Calculated properties

## Sr₂Li₂CTe (space group Pmn2₁), (100) surface plane, 4.1 Å slab
PBEsol results
surface energy: 0.45 J/m2

## Mo₂Ta₂HfC₅ (space group C2/m), (110) surface plane, 5.9 Å slab
PBE results
surface energy: 2.84 J/m2

## SnGe₂STe₂ (space group Cm), (010) surface plane, 4.2 Å slab
PET-OMat-S (machine-learned potential) results
surface energy: 0.18 J/m2

## IrRu₃ (space group Imm2), (100) surface plane, 4.0 Å slab
PBE results
remark: doubtful: it includes the strain energy of another functional's geometry
surface energy: 3.24 J/m2

## alpha-titanium monoxide (space group C2/m), (010) surface plane, 8.3 Å slab
SevenNet-0 (machine-learned potential) results
surface energy: 0.77 J/m2

## TiS (space group P-6m2), (11-20) surface, 8.2 Å film
PBE results
surface energy: 1.63 J/m2

## Mo (space group Im-3m), (110) surface, 8.8 Å film
PBE results
remark: doubtful: it includes the strain energy of another functional's geometry
surface energy: 2.86 J/m2
lab value: Mo (Im-3m): mean surface energy 1.96 J/m² (solid-vapor, at the melting point)

## LuTaO4 (space group Pc), (010) surface, 5.1 Å film
SevenNet-0 (machine-learned potential) results
surface energy: 0.75 J/m2

## Pd₂ThH₂ (space group P6/mmm), (11-20) surface plane, 9.2 Å slab
r2SCAN results
surface energy: 1.16 J/m2

## TaSiC2 (space group P63mc), (10-10) surface, 8.3 Å film
PBE results
surface energy: 1.54 J/m2

## AlCu₂ScO₄ (space group C2/m), (010) surface plane, 4.5 Å slab
LDA results
remark: doubtful: it includes the strain energy of another functional's geometry
surface energy: 1.41 J/m2

## Sn₂SeTe (space group C2/m), (100) surface plane, 21.3 Å slab
LDA results
surface energy: 0.43 J/m2

## hcp Ni (space group P63/mmc), (0001) surface, 4.1 Å film
PBE results
surface energy: 1.82 J/m2
lab value: Ni (Fm-3m): mean surface energy 2.28 J/m²

## ZrSiC₂ (space group Pmc2₁), (010) surface plane, 18.7 Å slab
PBE results
surface energy: 1.84 J/m2

## TiNbCN (space group R3m), (11-20) surface, 7.7 Å film
PBE results
remark: doubtful: it includes the strain energy of another functional's geometry
surface energy: 2.94 J/m2

## FeB-type titanium monosilicide, (100) surface plane, 6.5 Å slab
r2SCAN+rVV10 results
surface energy: 2.65 J/m2

## clinocervantite (antimony tetroxide), (001) surface plane, 9.1 Å slab
r2SCAN results
remark: doubtful: it includes the strain energy of another functional's geometry
surface energy: 1.45 J/m2

## In₂PSb (space group R3m), (11-20) surface plane, 8.9 Å slab
SevenNet-0 (machine-learned potential) results
surface energy: 0.32 J/m2

## clinosafflorite (cobalt diarsenide), (001) surface plane, 5.3 Å slab
PBEsol results
surface energy: 1.11 J/m2

## zirconium titanate (ZrTiO₄) (space group C2/m), (100) surface plane, 5.1 Å slab
rigid-ion Morse (force field) results
surface energy: 1.63 J/m2

## iron platinum (FePt) (space group R-3m), (11-20) surface plane, 9.4 Å slab
PBEsol results
surface energy: 2.32 J/m2

## LiNbO3-type lithium tantalate, (11-20) surface plane, 5.1 Å slab
PW91 results
remark: doubtful: it includes the strain energy of another functional's geometry
surface energy: 1.04 J/m2

## GaIn₂N₃ (space group P3m1), (11-20) surface plane, 6.8 Å slab
PBEsol results
surface energy: 1.40 J/m2

## AlIn₂As₂Sb (space group Imm2), (010) surface plane, 4.3 Å slab
LDA results
remark: doubtful: it includes the strain energy of another functional's geometry
surface energy: 0.57 J/m2